Computed values

In3Ga3P4Sb2 [P3m1], +4.5% shear strain between [11-20] and [1-100] / PBEsol / energy relative to the unstrained structure: 5.560 meV atom⁻¹ / shear component of the stress tensor: 1.387 GPa